{"compound": "antipolar orthorhombic (Pbca) Hf0.5Zr0.5O2 with Si on 6.25% of the cation sites", "system": "clamped to the polar phase's (001) plane at -3% biaxial strain, in its own lowest orientation, one quasi-random Hf15Zr15Si2O64 cell", "method": "r²SCAN", "remark": "not checked against measurements", "energy relative to the polar orthorhombic Pca2_1 film [meV per formula unit]": -9.7}
{"compound": "(2×1) Si(001) with H termination everywhere else", "system": "band of the scissor of SiH2 bonded to Cl and Ge (one mode per cell) at the reacting site after the step SiH2Cl2(g) → SiH2Cl* + Cl* (at the two atoms of one dimer (bare Si and bare Ge)), cell area 2.4 nm²", "method": "r2SCAN+rVV10", "remark": "the product may have lower forms", "band position (harmonic approximation) [cm^-1]": 925, "harmonic frequency with H replaced by D [cm^-1]": 669}
{"compound": "N on O's site in amorphous In-Ga oxide (In:Ga = 1:1)", "system": "at an O site originally bonded to Ga at 1.83 Å, In at 2.09 Å, In at 2.10 Å", "method": "HSE", "remark": "a learned potential made the glass; not checked against measurements, and a related check on crystals missed; a single hole may be bound too weakly; one site in one model", "(0/-) CTL below the CBM [eV]": 0.40, "(0/-) CTL above the VBM [eV]": 2.10}
{"compound": "4H-SiC", "space_group": "P63mc", "system": "iridium in an interstitial position, total spin moment of 0 μB in the +1 charge state and 1 μB in the 0 charge state", "method": "HSE", "ΔQ (+1/0) [amu^½ Å]": 3.30, "largest single-atom relaxation between charge states +1 and 0 [Å]": 0.40}
{"compound": "the Σ33 (225)[1-10] symmetric tilt grain boundary in bcc Mo", "method": "r²SCAN", "remark": "this method missed its lab check", "GB energy [J/m²]": 1.783, "ΔV/A [Å]": 0.24}
{"compound": "gaseous Hf(OMe)4(NCMe)", "system": "name: (acetonitrile)tetramethoxohafnium", "method": "ωB97M-V//ωB97X-D3(BJ)", "E(cation//cation) − E(cation//neutral) [eV]": -1.11}
{"compound": "interstitial F at the (112)[1-10] symmetric tilt grain boundary in C11b MoSi2", "system": "1.22 solutes per nm² of boundary", "method": "r²SCAN", "nearest-neighbor F-Si distance (shortest) [Å]": 1.74, "nearest-neighbor F-Mo distance (shortest) [Å]": 2.13, "Bader-analysis charge state of the fluorine solute (negative = electrons gained) [e]": -0.92, "normal expansion relative to the clean grain boundary [Å]": 0.04}
{"compound": "W", "space_group": "Im-3m", "system": "H–vacancy complex", "method": "RPBE on rescaled r2SCAN geometries", "remark": "not checked against measurements; it has a very soft mode at the vacancy, so its vibrations are rough", "base-10 logarithm of the number of vacancies per host atom needed to bind half of the hydrogen atoms at 100 °C": -18.4, "base-10 logarithm of the number of vacancies per host atom needed to bind half of the hydrogen atoms at 400 °C": -10.6, "base-10 logarithm of the number of vacancies per host atom needed to bind half of the hydrogen atoms at 800 °C": -7.1}
{"compound": "otherwise H-covered Si(110)", "system": "reaction CH3* + H* → CH4(g) (recombinative desorption) at two bonded surface atoms (Si-CH3 and Ge-H), 1.25 nm² cell", "method": "transition-state theory on HSE06-D3(BJ)//r2SCAN+rVV10", "remark": "r2SCAN+rVV10 missed its lab check on barriers; a higher saddle may lie on the way", "log10 of the rate coefficient for crossing the barrier, in s⁻¹, at 400 °C": -6.3, "log10 of the rate coefficient for crossing the barrier, in s⁻¹, at 600 °C": -1.8, "log10 of the rate coefficient for crossing the barrier, in s⁻¹, at 800 °C": 1.1, "log10 of the rate coefficient for crossing the barrier, in s⁻¹, at 1000 °C": 3.0}
{"compound": "unimolecular decomposition TiCl2Br⁻ → Cl⁻ + TiClBr in vacuum", "method": "ωB97M-V//ωB97X-D3(BJ)", "remark": "not checked against measurements", "energy change on dissociation at 0 K [eV]": 3.04}
{"compound": "S–Mn pair (neutral atoms, isolated)", "system": "lowest state found, referenced to the free atoms", "method": "scalar-relativistic LDA", "remark": "not checked against measurements", "pair interaction energy at an interatomic distance of 0.5 Å [eV]": 805.2, "pair interaction energy at an interatomic distance of 0.6 Å [eV]": 469.0, "pair interaction energy at an interatomic distance of 0.7 Å [eV]": 279.7, "pair interaction energy at an interatomic distance of 0.8 Å [eV]": 161.5, "pair interaction energy at an interatomic distance of 0.9 Å [eV]": 93.83, "pair interaction energy at an interatomic distance of 1 Å [eV]": 56.77}
{"compound": "PtSi", "space_group": "Pnma", "system": "random distribution of Si on the Pt sublattice, 24% of Pt sites, equivalent to 12.0 per 100 total lattice sites", "method": "LDA on PBEsol geometries", "remark": "the perfect host distorts too; the lattice partly rebuilt itself on relaxing; a cell changed shape, which a film might not allow; not fully relaxed", "N(E_F) [states/(eV atom)]": 0.28}
{"compound": "amorphous Al2O3 with 7.2 F per nm²", "system": "C atom (bonded to 3 H and C) of intact adsorbed acetic acid, coverage 0.90 per nm²", "method": "HSE06 ΔSCF on r2SCAN+rVV10 geometries", "remark": "its lab check passed, but had no case like this; one small patch, and a learned potential made the glass; the surface is metastable, as it has a lower form", "C 1s BE (vs. E_vac of the adsorbate-free surface, one-point calibration to experiment) [eV]": 292.76}
{"compound": "bare WC(0001), ending in W", "system": "etch step NF3(g) → F (on 3 W) + NF2 (on 1 W) (NF3 breaking its N-F bond), 0.88 nm² surface cell", "method": "r2SCAN+rVV10", "remark": "not checked against measurements", "energy of adsorption before the reaction step (negative if bound) [eV]": -0.59, "energy of the product relative to the separated reactants [eV]": -4.16}
{"compound": "the aqueous cleavage of the Si-O bond of Si(CH(CH3)2)(OH)2-OSiH3 (a cluster model of a low-k film or a silane's monolayer) by water", "system": "3 further explicit waters, in pure water, associative path", "method": "B3LYP-D4/C-PCM", "remark": "this method missed its lab check", "Gibbs free energy increase at 25 °C between the two points that define the ωB97M-V barrier [kJ/mol]": 117.6}
{"compound": "gaseous Co(hfac)2", "system": "hfac: hexafluoroacetylacetonato", "method": "r2SCAN-D4//PBE0-D3(BJ)", "energy of the doublet relative to the quartet [kJ/mol]": 17.7}